{"formula": "Cd4SO3", "sg": "Pm-3m", "xc": "MACE-MPA-0 (machine-learned potential)", "remark": "doubtful: the cell and its end members may not have kept one structure", "formation energy referenced to the Fm-3m phases of CdO and CdS [meV/atom]": 118.9}